First-principles data

GGA-PBEsol gives Ca$_{4}$SeTe$_{3}$ [Cmmm, orthorhombic] an average volume per atom of 29.7 Å³/atom.
DFT-LDA gives Zn$_{4}$Sb$_{2}$IBr [I$\bar{4}$, tetragonal] an average volume per atom of 27.8 Å³/atom.
MS-B86bl gives Ta$_{2}$NiAl$_{3}$ intermetallic [R$\bar{3}$m, rhombohedral] an average volume per atom of 14.7 Å³/atom.
GFN1-xTB (tight binding) gives GeSi$_{3}$ [P3m1, trigonal] (P = 8 GPa) an average volume per atom of 20.9 Å³/atom.